First-principles data

We ran r²SCAN+rVV10 on the reaction Cl* → Cl(g) (desorption of a radical) at a surface As atom on otherwise clean AlAs(001)-c(4×4)β (a neighbouring As bears nothing, the dimer is the middle one of its block, 1.28 nm² cell) (remark: includes a rearrangement of the surface; the surface rearranged as it relaxed) and found that its length of the As-Cl bond before it breaks is 2.22 Å.